With HSE06 on r2SCAN geometries, we obtain for an O atom (bonded to 2 In and 1 Ga at 1.82 to 2.15 Å) in a-InGaZnO₄ at a low density of 4.75 g/cm³ (sample 4, generated by quenching, no defect introduced) (remark: such values missed their lab check; a learned potential made the glass) a C_Q (e²qQ/h) of ¹⁷O of 5.15 MHz.